The recoil ejection of Ru from the surface of Ru(10-10) without adsorbates (kick 50° from the outward normal at a random open azimuth to the Ru atom, which has 8 Ru-Ru bonds to the surface and is outermost, 0.92 nm² cell at 0 K, one trajectory after a recoil of 17.2 eV) was studied in r2SCAN molecular dynamics, where its Ru height change z(14.08 fs) − z(0) equals 0.51 Å, its Ru height change z(29.16 fs) − z(0) equals 1.04 Å, its Ru height change z(42.95 fs) − z(0) equals 1.51 Å, its Ru height change z(58.91 fs) − z(0) equals 2.02 Å, its Ru height change z(77.38 fs) − z(0) equals 2.51 Å and its Ru height change z(100.45 fs) − z(0) equals 3.01 Å.